- Pb₆S₅Se [No. 12], (010) slab, 18.9 Å thick layer: DFT-PBEsol E_surf 0.47 J m⁻²
- ordered In₀.₅Ga₀.₅P [No. 166], (112̄0) slab, 3.7 Å thick layer: DFT (LDA) (remark: doubtful: it includes the strain energy of another functional's geometry) E_surf 0.65 J m⁻²
- rutile GeO2 [P42/mnm], (110) surface, 6.3 Å film: rigid-ion Morse (force field) E_surf 1.76 J m⁻²
- MoN [No. 194], (101̄0) slab, 4.9 Å thick layer: DFT-PBEsol E_surf 2.20 J m⁻²